Simulation summary

Pd₂S₃ (palladium sulfide) (Pmmn) by r2SCAN+rVV10 → electron mass (along c) 0.85 m_e, electron mass (along a) 1.1 m_e, electron mass (along b) 2.3 m_e
α-(O₂)AuF₆ by r2SCAN+rVV10 → sizes of spin moments (with spin-orbit coupling, O) 0.29 μB, net spin moment (with spin-orbit coupling) 1.01 μB per formula unit
PdHfF6 (R-3) by r2SCAN → elastic constant (C11) 30.6 GPa, elastic constant (C12) -10.2 GPa, elastic constant (C13) 15.0 GPa, elastic constant (C33) 50.3 GPa, elastic constant (C44) 32.6 GPa, elastic constant (C14) -16.3 GPa
Ti₂Pt₉Sb (titanium platinum antimonide) (P4/mmm), 121Sb Mössbauer resonance by r2SCAN → isomer shift against InSb (Sb) 0.92 mm/s, quadrupole coupling (Sb) -1.54 mm/s, field gradient Vzz (Sb) 3.51 ×10²¹ V/m², field gradient's asymmetry (Sb) 0.00
Cs₆SrCl₈ (cesium strontium chloride) (R-3) by r2SCAN+rVV10 → energy above hull 37 meV/atom, cohesive energy 3.57 eV/atom, density 3.41 g/cm³
HfPdAl2 (P4/mmm) by r2SCAN → interband ε2 (3 eV) 12, interband ε2 (5 eV) 11
C12H14N2O3 (P-1) by r2SCAN+rVV10 shifted to the HSE06 gap → refractive index at long wavelengths 1.90, electronic permittivity 3.60, refractive index at 589 nm 2.10, birefringence at long wavelengths 0.629, birefringence at 589 nm 1.029, onset of direct absorption at 1 per μm 2.77 eV
Sr₂FeNbO₆ (strontium iron niobate) (P4/mmm) by r2SCAN → Neel temperature 221 K, mean field temperature 508 K, Curie Weiss temperature -495 K, magnon bandwidth 57 meV, fastest magnon speed 33 km/s, slowest magnon speed 14 km/s
Y₄AuTeS₂ (P2/m) by r2SCAN → nearest neighbours (Y–S) 2.74 Å, nearest neighbours (Y–Au) 2.94 Å, nearest neighbours (Y–Te) 3.03 Å
Na-Hg compound NaHg₂ (P6/mmm) by r2SCAN → mean Bader basin volume (Na) 10.1 Å³, mean Bader basin volume (Hg) 31.4 Å³
BaUNpS₆ (barium uranium neptunium sulfide) (P-31c) by r2SCAN+rVV10 → formation energy -1.71 eV per atom
Sr3AgSn2 (Pnma) by r2SCAN → electrons per atom (filled shells, Ag 4d) 9.9, band centre from the Fermi level (filled shells, Ag 4d) -4.75 eV, electrons per atom (filled shells, Sn 5s) 1.7, band centre from the Fermi level (filled shells, Sn 5s) -6.71 eV, electrons per atom (filled shells, Sn 5p) 4.0, band centre from the Fermi level (filled shells, Sn 5p) -1.05 eV
Ti₆InSi (titanium indium silicide) (P-6m2) by r2SCAN → density 5.34 g/cm³
KUS₃ (potassium uranium sulfide) (Pm-3m) by r2SCAN+rVV10 → energy above hull 13 meV/atom, cohesive energy 4.83 eV/atom, density 4.49 g/cm³
ordered CaTe₀.₈S₀.₂ (Immm) by r2SCAN+rVV10 → electron effective mass 0.42 electron masses
Zr₃Fe₃CuGe₂ (zirconium iron copper germanide) (P-62m) by r2SCAN → wavelength (dip in reflectance) 670 nm, reflectance (dip in reflectance) 48 %
Tm₂Ni₃Si₅ (thulium nickel silicide) (Ibam) by r2SCAN → resistivity times mean free path along worst axis 34.9 ×10⁻¹⁶ Ω m²
Ca-Pt-Cu-Al compound Ca₂PtCu₃Al₄ (P-4m2) by r2SCAN → absorption of a small sphere in water (400 to 700 nm) 30 μm²/μm³, absorption of a small sphere in water (700 to 1350 nm) 3.4 μm²/μm³
Ni-Ag-Zn compound NiAgZn₂ (R-3m) by r2SCAN → volume 13.8 Å³ per atom
K2MnVF6 (Fm-3m) by r2SCAN+U → electron density of states mass 0.34 m_e, effective density of conduction states at 300 K 5e+18 per cm³, distance to the next conduction band of its spin 2.47 eV, distance to the conduction bottom of the other spin 0.14 eV, hole mass 20 m_e, hole density of states mass 27 m_e
C₁₃H₁₃AgN₂O₂S (P-1) by r2SCAN+rVV10 → hole mass (along a) 0.73 m_e
Mn-Ru compound Mn₃Ru (Cmcm) by r2SCAN → colour CIELAB (L*) 79, colour CIELAB (a*) 1, colour CIELAB (b*) 0.00, colour CIELAB (C*) 1
CaAl₂Si₂O₈ (CAS2) (P-1) by r2SCAN → distance to the next valence band 0.01 eV
Y-Zn-Sn compound Y₃Zn₃Sn₂ (Cmcm) by r2SCAN → states at the Fermi level per eV per atom of its element (Y 4d) 0.84, states at the Fermi level per eV per atom of its element (Zn 3d) 0.011, states at the Fermi level per eV per atom of its element (Sn 5s) 0.011, states at the Fermi level per eV per atom of its element (Sn 5p) 0.15